Compound & Symmetry & Case & Method & Work function [eV] \\
\hline
AlPd4RuI2 & #139 & sheet, 2 ML & PBE+D3(BJ) & 4.72 \\